Calculated properties

Crystal  Symmetry  Theory  Result
HgLiO8Pu2  Cmmm  r2SCAN+U  other spins edge below the valence band top 0.29 eV; other spins edge above the conduction band bottom 1.22 eV
Cr2Rh9Zn  P4/mmm  DFT (r2SCAN)  volume 13.6 Å³/atom
La3Ag3Ga2  Cmcm  DFT (r2SCAN)  mean Bader basin volume (La) 25.3 Å³; mean Bader basin volume (Ag) 26.7 Å³; mean Bader basin volume (Ga) 23.0 Å³
Ca4Cu3Sb8  P-4m2  r2SCAN+rVV10  wavelength (dip in reflectance) 440 nm; reflectance (dip in reflectance) 23 %
Al6Ba4Sr  P-6m2  DFT (r2SCAN)  volume 31.9 Å³/atom
C14H12N4O5  P-1  r2SCAN+rVV10  electrons per atom (filled shells, N 2p) 2.5; band centre from the valence band top (filled shells, N 2p) -6.58 eV
ErKS2  R-3m  r2SCAN+rVV10  electron density of states mass 1.4 m_e; effective density of conduction states at 300 K 4e+19 per cm³; distance to the next conduction band 2.67 eV; hole mass 0.83 m_e; hole density of states mass 1.6 m_e; effective density of valence states at 300 K 5.3e+19 per cm³
OSc  P6_3/mmc  DFT (r2SCAN)  reflectance (450 nm) 43 %; reflectance (550 nm) 51 %; reflectance (633 nm) 52 %; reflectance (650 nm) 53 %
IrSn2Y  Cmcm  DFT (r2SCAN)  mean Bader charge (Y) 1.68 e; mean Bader charge (Ir) -1.65 e; mean Bader charge (Sn) -0.01 e
AuCa3Pt8  R3m  DFT (r2SCAN)  interband ε2 (3 eV) 13; interband ε2 (5 eV) 6.2
EuGa2  P6/mmm  DFT (r2SCAN)  magnetic moment 0.00 μB/atom
C12H24B2F8GdNa5O21  R32  r2SCAN+rVV10  field gradient Vzz (Gd) -1.15 ×10²¹ V/m²; field gradient's asymmetry (Gd) 0.00; quadrupole coupling size (Gd) 35.4 MHz; highest NQR line (Gd) 17.7 MHz; field gradient Vzz (B) -0.188 ×10²¹ V/m²; field gradient's asymmetry (B) 0.00